Simulation summary

Compound  Space group  Case  Functional  Remark  Result
theta-Al2O3  C2/m  Hf on Al's site next to Mg on Al's site, charge -1, spin 1/2, on the Al site with 6 O at a mean 1.93 Å and the Al site with 6 O at a mean 1.93 Å, about C1 symmetry, nucleus: Al with 4 O at 1.75 to 1.80 Å, 3.01 Å from the atom with the most spin  DD-PBE0 on HSE06 geometries  -  ²⁷Al nuclear quadrupole coupling constant (NQCC) -5.69 MHz; N↑ − N↓ in the atom's Voronoi cell 0.092 electrons
Si(100)-(2×1), with one H on each dimer atom, after adding 2.5 HCl per nm²  -  one impact of a neutral 25 eV Ar atom, at normal incidence, lateral offsets 0.89 Å from H (0.8 Å down from the top) and 0.40 Å from Si (2.1 Å down from the top), surface at 0 K, at F_max on the projectile  RPBE on r2SCAN geometries  not checked against measurements; one trajectory, not a mean  E_pot − E_pot(slab at rest, projectile at ∞) 12.12 eV
tausonite (SrTiO₃)  -  platinum substitutional on strontium  DFT-r2SCAN  the spin is unsure  N_unpaired (q = +6) 2; N_unpaired (q = +5) 1; N_unpaired (q = +4) 0.0; N_unpaired (q = +1) 1; N_unpaired (q = 0) 0.0
Hf-site C near the a-HfO₂/a-InGaZn₄O₇ interface  -  at a depth of 1.2 Å in amorphous HfO₂ from interface 1, 5-fold coordinated by O  DFT-r2SCAN  one site in one model; shallow levels aren't counted; includes a wider rearrangement of the stack  equilibrium trap charge state with EF at Ev of a-InGaZn₄O₇ 2 e; stable charge state with the Fermi level at the conduction band minimum of a-InGaZn₄O₇ 0.00 e
3C-SiC  F-43m  Cr on Si's site, net spin 1 μB at charge +1 and 2 μB at charge 0  r2SCAN + one-dimensional multiphonon theory with HSE06 coupling  other routes probably dominate; such values missed their lab check badly, and real capture can be far faster  direct nonradiative multiphonon hole capture cross section at room temperature, initial charge state 0 1.9e-22 cm²
beta-Si₃N₄  P6₃/m, hexagonal  technetium substitutional on silicon, total magnetic moment 3 μB for q = -4 and 2 μB for q = -5  DFT-r2SCAN  one charge is never the lowest (negative U); an unsure charge correction; this method missed its lab check  trap level Et − Ev (−4/−5) 4.03 eV; trap depth Ec − Et (−4/−5) 0.96 eV
c-BN  -  molybdenum interstitial defect, neutral, defect concentration 1 × 10²⁰ cm⁻³  r2SCAN + T-matrix and Boltzmann transport  this method missed its lab check  reduction in lattice thermal conductivity at room temperature 79 %; increase in thermal resistivity at room temperature 4.5 m K/kW
amorphous In-Ga-Zn oxide (In:Ga:Zn = 3:2:1)  -  O atom (bonded to 3 In; 2.64 Å from the defect) at interstitial H (charge -1; as H on metal; nearest metals Zn at 1.6 Å, In at 1.9 Å, In at 2.8 Å, Ga at 3.1 Å and In at 3.4 Å)  LAK on r2SCAN geometries  such values missed their lab check; a learned potential made the glass; usually not the lowest form at this charge; includes a lasting rearrangement of the glass  nuclear quadrupole coupling constant C_Q of ¹⁷O 5.08 MHz
α-cristobalite SiO2(101) with 4.9 single silanols per nm²  -  band of the O-H stretch of hydrogen-bonded OH bonded to Hf and Si (one mode per cell) at the reacting site before the step O-HfI3* + H2O → O-HfI2(OH)* + HI (earlier: HfI4 binds at O-H and loses I as HI), 1.6 nm² cell  rev-vdW-DF2  not checked against measurements  infrared band strength per cell for out-of-plane polarisation 1.1 km/mol
interstitial H near the interface of orthorhombic Hf0.5Zr0.5O2(100) on amorphous Al2O3  -  3.5 Å into the amorphous Al2O3 from interface 1, bonded to 1 O at charge +1, bonded to 2 Al at charge -1  TASK  one site in one model; its depth differs with its charge; the same calculation in HSE06 missed its lab check  U_eff (q = 0) -3.57 eV
HfSiO₄  I4₁/amd, tetragonal  complex of a titanium substitutional on hafnium and a hydrogen interstitial defect, defect charge 0, C1 point symmetry  DFT-r2SCAN  -  d(H–O) at the defect 0.985 Å; H···O distance from the defect H atom to the nearest acceptor it points toward 2.054 Å; net integrated spin magnetization 1 Bohr magnetons
*MoOF₄ → *MoOF₃ + *F on CH₃*-precovered Mo(110), 7.1 CH₃* nm⁻²  -  slab cell with a surface area of 1.12 nm²  RPBE//rev-vdW-DF2  the barrier may be too high, as the path starts above the reactants' lowest state; the layer rearranges into a higher form than its reference, and a lower one may exist  difference in gas-referenced transition-state energy between the covered and clean surfaces (covered − clean) 2.68 eV